Calculated properties

The point defect N_S in InBiS3 (Pnma) (4c site (0.31, 0.25, 0.71), most favorable growth conditions for this defect) was studied in r2SCAN+rVV10 with HSE06 band edges, where its formation energy with Fermi level in mid gap equals 2.79 eV.
the AgSmSi (10-10) surface (P-62m) (terminated by a half-occupied layer of AgSmSi, with Ag beneath) was studied in DFT (r2SCAN), where its work function equals 3.53 eV.
the InNdBaO4 (001) surface (P2_1/c) (O-terminated, with In beneath, from the bulk band edges) was studied in DFT (r2SCAN) (remark: 4f levels left out), where its ionization potential equals 5.39 eV.
the Mn2Ba2OSe2F2 (103) surface (I4/mmm) (terminated by a half-occupied layer of MnO, with Se beneath, from the bulk band edges) was studied in hybrid DFT (HSE06), where its ionization potential equals 4.47 eV.
Within DFT (r2SCAN), the Co2Gd3Ge4 (010) surface (C2/m) (Co2Gd3Ge4-terminated, with Co2Gd3Ge4 beneath) is found to have an outer atoms move out from slab middle (Co) of -0.14 Å, an outer atoms move out from slab middle (Gd) of -0.04 Å and an outer atoms move out from slab middle (Ge) of 0.05 Å.
Within r2SCAN+rVV10 with HSE06 band edges, the point defect S_Se in GeAsSe (C2/m) (at the allowed chemical potentials that minimize its formation energy) is found to have a formation energy with Fermi level at valence band top (charge 0) of 0.10 eV.
The (112) surface of ZrCuSiP (P4/nmm) (ending in P over Zr) was studied in DFT (r2SCAN), where its outer atoms move out from slab middle (P) equals 0.05 Å.
Within DFT (r2SCAN), the Cs2TeO4 (001) surface (Pnma) (O-terminated, with CsTeO beneath, from the bulk band edges) is found to have an electron affinity of 3.50 eV.
CuSbTe (C2/m) was studied in r2SCAN+rVV10, where its layer thickness between outermost nuclei equals 3.56 Å, its layer spacing in the crystal equals 5.65 Å and its shortest contact between layers equals 3.89 Å.
The point defect V_Se⁰ in InLaOSe2 (Aem2) (4c site (0.21, 0.25, 0.5), under Se-rich conditions) was studied in DFT (r2SCAN), where its formation energy equals 1.46 eV.
Within r2SCAN+rVV10, BaSrGa (I4mm) is found to have a calculated layer band gap of 0.00 eV.
A P_Si-O_i pair in beta-Si3N4 was studied in hybrid DFT (HSE06) (remark: shallow levels aren't counted), where its highest stable charge equals 1 e.
the GaPd5As (001) surface (P4/mmm) (As-terminated, with 2 Pd beneath and, on the other side, terminated by 2 Pd, with PdGa beneath) was studied in DFT (r2SCAN), where its mean surface energy equals 1.47 J/m² and its mean tensile surface stress averaged over directions equals 1.1 N/m.
the olivine-type Mg2SiS4 (201) surface (Pnma) (S-terminated, with a half-occupied layer of Mg, MgS and S beneath, from the bulk band edges) was studied in DFT (r2SCAN), where its ionization potential equals 6.45 eV.
Within r2SCAN with HSE06 band edges, the point defect V_As in Mg3As2 (Ia-3) (under growth conditions most conducive to the defect, on the 8a site at (0, 0, 0)) is found to have a formation energy with Fermi level in mid gap of 1.35 eV.
The point defect Li_i in Be2PN3 (Cmc2_1) was studied in r2SCAN with HSE06 band edges (remark: further charges may be stable), where its transition level above valence band (+1/0) equals 5.20 eV and its transition level below conduction band (+1/0) equals 1.13 eV.
Within PBE0, a Hf_Y-Hf_Y pair in cubic Y2O3 (Ia-3) is found to have a binding energy (positive if they attract) (Hf_Y(+1) + Hf_Y(+1) → Hf_Y–Hf_Y(+2)) of -0.31 eV, a binding energy (positive if they attract) (Hf_Y(0) + Hf_Y(+1) → Hf_Y–Hf_Y(+1)) of -0.03 eV, a binding energy (positive if they attract) (Hf_Y(0) + Hf_Y(0) → Hf_Y–Hf_Y(0)) of 0.13 eV and a binding energy (positive if they attract) (Hf_Y(-1) + Hf_Y(0) → Hf_Y–Hf_Y(-1)) of 0.26 eV.
Within hybrid DFT (HSE06), a random alloy of Cu3V1.5P0.5O8 (P-1) is found to have a calculated band gap of 3.33 eV.
Within hybrid DFT (HSE06), the (010) surface of Sc2SeS2 (Immm) (ending in Sc2SeS2 over Sc2SeS2, from the bulk band edges) is found to have an electron affinity of 4.10 eV.
Within DFT (r2SCAN), the BaSiP2O8 (100) surface (C2/m) (O-terminated, with O beneath, from the bulk band edges) is found to have an electron affinity of 3.01 eV.
The point defect Si_P in Sr3P4 (Fdd2) (Wyckoff site 16b, x = 0.08, y = 0.5, z = 1.0) was studied in DD-RSH-CAM, where its transition level above valence band (+1/0) equals 0.48 eV, its transition level below conduction band (+1/0) equals 1.12 eV, its transition level above valence band (0/-1) equals 0.92 eV and its transition level below conduction band (0/-1) equals 0.69 eV.
The point defect La_Ba in MgSrBaSi2O7 (P2_1) was studied in r2SCAN with HSE06 band edges (remark: further charges may be stable), where its unpaired electrons (charge +1) equals 0.00 and its unpaired electrons (charge 0) equals 1.
Within hybrid DFT (HSE06), the (10-1) surface of Ga2V2O7 (C2/c) (ending in 2 O over V (out of GaV), Ga (out of GaV) and O, from the bulk band edges) is found to have an ionization potential of 7.29 eV.
Within hybrid DFT (HSE06), the Be3ZnO4 (103) surface (I-42m) (terminated by a half-occupied layer of Zn, with O beneath, from the bulk band edges) is found to have an electron affinity of 0.91 eV.
Within hybrid DFT (HSE06), the (100) surface of K2AuBi (Cmcm) (ending in K over AuBi, from the bulk band edges) is found to have an ionization potential of 2.14 eV.
A dilute Pt solute in Co2Si (Pnma) was studied in DFT (r2SCAN) (remark: it replaces Co), where its heat of solution at saturation equals 0.48 eV and its change of volume equals 6.9 Å³ per solute atom.
the Au3PdMg4 (10-11) surface (R-3m) (Au-terminated, with Mg, Au, Mg and Pd beneath) was studied in DFT (r2SCAN), where its work function equals 4.02 eV.
The point defect Cl_O in α-quartz-type BAsO4 (Wyckoff 6c, x = 0.13, y = 0.72, z = 0.29) was studied in r2SCAN with HSE06 band edges, where its zero phonon line (hole capture at charge -1) equals 3.55 eV, its relaxation energy (hole capture at charge -1) equals 1.65 eV, its mean phonon energy (hole capture at charge -1) equals 51 meV, its lower bound on the Huang Rhys factor (hole capture at charge -1) equals 32.7, its classical barrier to nonradiative capture (hole capture at charge -1) equals 0.54 eV and its emission peak if radiative (hole capture at charge -1) equals 1.89 eV.
the Ag5LaBa2S6 (10-1) surface (C2/m) (Ag-terminated, with AgS beneath, from the bulk band edges) was studied in DFT (r2SCAN), where its ionization potential equals 4.84 eV.
Within DFT (r2SCAN), the Mg2CaN2 (0001) surface (P-3m1) (Mg-terminated, with N beneath, from the bulk band edges) is found to have an electron affinity of 0.39 eV.
The point defect Te_Zn in Zn4TeSe3 (P-43m) was studied in r2SCAN+rVV10 with HSE06 band edges, where its emission width at 300 K (electron capture at charge +1) equals 0.37 eV.
Within DD-RSH-CAM, the point defect V_O in Y2Ba2O5 (C2/m) (Wyckoff site 2a, x = 0, y = 0, z = 0) (remark: further charges may be stable) is found to have a transition level above valence band (+2/+1) of 3.72 eV, a transition level below conduction band (+2/+1) of 1.99 eV, a transition level above valence band (+1/0) of 4.73 eV and a transition level below conduction band (+1/0) of 0.98 eV.